Calculated properties

With DFT-LDA, we obtain for MoFeGa2Ge2 in P-4m2 (uniaxial strain ∥ [100]: +1.6%) an average volume per atom of 15.2 Å³/atom.